{"formula": "monoclinic HfO2", "sg": "P21/c", "case": "C on O's site next to Sn on Hf's site, charge +2, on the O site with 3 Hf at 2.04 to 2.14 Å, atom: O with 1 C at 1.44 Å and 2 Hf at 2.16 to 2.17 Å, 1.4 Å from the defect", "xc": "r2SCAN", "QTAIM atomic charge of O in the ground state [e]": -1.24, "Bader charge difference Δq of O (defective minus pristine crystal) [e]": 0.05}
{"formula": "amorphous SiO2 bearing 4.1 fluorine atoms per square nanometer", "case": "O atom (bonded to O and Si of the surface) of adsorbed atomic O, at a coverage of 0.69/nm²", "xc": "r²SCAN on r²SCAN+rVV10 geometries", "remark": "one small patch, and a learned potential made the glass; the surface is metastable, as it has a lower form; a bond of the surface opens; less sure, as electrons probably drifted into a level that the hole pulls down", "QTAIM charge of O in the presence of the core hole, including the hole's charge [e]": -0.44, "number of electrons gained by the adsorbate on core-hole formation from Bader analysis, which overestimates the charge transfer": 0.63}
{"formula": "baddeleyite (O2Zr)", "case": "Ga–Ti complex (Ga_Zr–Ti_Zr), q = -1", "xc": "r2SCAN", "Bader charge on a single O atom at 1.0 Å from the defect centre [e]": -1.28, "Bader charge on a single O atom at 2.1 Å from the defect centre [e]": -1.24, "Bader charge on a single O atom at 2.2 Å from the defect centre [e]": -1.29, "Bader charge on a single O atom at 2.4 Å from the defect centre [e]": -1.29, "Bader charge on a single O atom at 2.7 Å from the defect centre [e]": -1.34, "O Bader charge averaged over 2 atoms located 2.9 Å from the center of the defect [e]": -1.34}
{"formula": "hexagonal La2O3", "case": "F–Si complex (F_O–Si_La), q = +2, O site (6 × La, 2.73 Å)", "xc": "r2SCAN", "Bader charge on a single O atom at 3.5 Å from the defect centre [e]": -1.36, "Bader charge on a single La atom at 4.2 Å from the defect centre [e]": 2.10, "Bader charge on a single La atom at 4.3 Å from the defect centre [e]": 2.11, "O Bader charge averaged over 2 atoms located 4.4 Å from the center of the defect [e]": -1.36, "La Bader charge averaged over 2 atoms located 5.0 Å from the center of the defect [e]": 2.12}